DFT results

Within PET-OMat-S (machine-learned potential), tetragonal Cr8Ta [I4/mmm, #139] is found to have a volume per atom of 12.3 Å³ per atom.
Within SCAN0, Pb2STe [Pmc21] is found to have a calculated electronic band gap of 2.16 eV.